Simulation summary

- stibnite Sb2S3 in Pnma, V substituting for Sb (3-fold site), 1 in 16: rVV10 substitutional energy -0.6 eV
- SiGe in Cm, P substituting for Si (next to 3 Ge and 1 Si), 1 in 18: AM05 (remark: doubtful: it includes the strain energy of another functional's geometry) substitutional energy 0.4 eV
- Ge3Si in P3m1, N substituting for Si (site 1 of 4), 1 in 12: DFT (LDA) (remark: doubtful: it includes the strain energy of another functional's geometry) substitutional energy 1.2 eV
- LaPd2Sb2 in Cmme, Y substituting for La, 1 in 6: rev-vdW-DF2 (remark: doubtful: it includes the strain energy of another functional's geometry) substitutional energy 0.9 eV